| formula | symmetry | theory | E_mix (ref. Ge3Si and Ge3Sn, both R3m) [meV/atom] |
|---|---|---|---|
| Ge9SnSi2 | Cm, no. 8 | PET-OMat-S (machine-learned potential) | -0.428 |